RPBE on rescaled r²SCAN geometries run on cubic PtAl2 [Fm-3m], isolated 1.08 nm thick (100) slab, 7 atomic layers, Al-terminated on both sides, T = 300 K, transport along [011] (remark: not checked against measurements) finished: width-normalised Sharvin conductance G_Sh/W = 9.79 G₀/nm, ballistic conductance normalised to cross-sectional area = 0.692 ×10¹⁵ S/m², ratio of ballistic conductance per cross-sectional area to that of the bulk = 0.800, conductivity relative to bulk at the same constant relaxation time = 0.662